Computed values

At the SevenNet-0 (machine-learned potential) level, Rb2TeF4Br2 (I4/mmm, tetragonal) shows an average volume per atom of 28.3 Å³ per atom.
At the HSE06 level, Ti5Pt3 (P4/mmm, tetragonal) shows a calculated band gap of 0.00 eV.
At the HSE06 level, Ga2AlBP4 (P-42m, tetragonal) (with the lattice vectors of Ga2AlBAs4) shows a calculated smallest direct gap of 2.018 eV.
According to PET-OMat-S (machine-learned potential), Hf3Pt2Au (P4/mmm, tetragonal) has an enthalpy of formation of -0.81 eV atom⁻¹.
At the r2SCAN level, Mo2Ag2Cu (I4mm, tetragonal) (+1.6% uniaxial deformation along [001]) shows a lattice parameter a of 2.651 Å, a c-axis lattice parameter of 21.79 Å, a mass per unit volume of 10.22 g/cm³, a mean distance to the closest neighbouring atom of 2.651 Å, a smallest first-neighbour distance of copper of 2.651 Å and a longest Cu–X distance (X = first-shell neighbor) of 2.762 Å.
According to OFR2, ThTeF2 (Pmmn, orthorhombic) (-1.6% uniaxial deformation along [001]) has an energy relative to the unstrained structure of 1.310 meV/atom and an axial stress under uniaxial loading (tensile positive) of -1.294 GPa.
According to r2SCAN+D3(BJ), InGaSSe (R3m, rhombohedral) ((0001) plane strained biaxially by -2%) has an energy relative to the unstrained structure of 7.438 meV/atom and an average in-plane normal stress (+ tensile, − compressive) of -2.384 GPa.
At the r2SCAN+SOC level, InAl4AsSb4 (R3m, rhombohedral) (with the lattice vectors of GaAl4AsSb4) shows a calculated band gap of 0.77 eV.